DFT results

Sc3RhNi2Sn3(10-10) (P-62m, No. 189), 12.6 Å thick; BEEF-vdW; work function 3.91 eV
Ca3Pd2Au(010) (Cmmm, No. 65), 22.2 Å thick; HSE; work function 2.78 eV
Mn3Au4 (I4/mmm), (110) surface, 4.7 Å film; PBEsol+DMFT (remark: not the ground state); largest lasting moment of a d shell in the paramagnet 4.012 μB; largest instantaneous moment of a d shell 4.079 μB
rhombohedral BaBiO3(11-20), 12.4 Å thick; HSE; theoretical smallest direct gap 2.346 eV
Pd7Au3Zn2 (Fmmm, No. 69), silver atom occupying a zinc lattice site (Ag_Zn), 1-in-6 replacement; r²SCAN; density of states within about 0.4 eV of the Fermi level 0.671 states/eV per atom
D019 MoCo3, aluminum atom occupying a molybdenum lattice site (Al_Mo), 25% Al doping; GGA-PBEsol; density of states within about 0.4 eV of the Fermi level 1.110 states/eV per atom; net spin moment of the cell 0.000 μB; largest spin moment on one atom 0.000 μB
BaPtSi3 (I4mm, No. 107); r²SCAN; lattice constant a 4.429 Å; lattice constant c 10.06 Å [measured: a = 4.401, c = 10.013 Å (BaNiSn3 type)]
CrCoIr2 (P4/mmm); BLYP (remark: doubtful); magnetic moment 0.23 μB/atom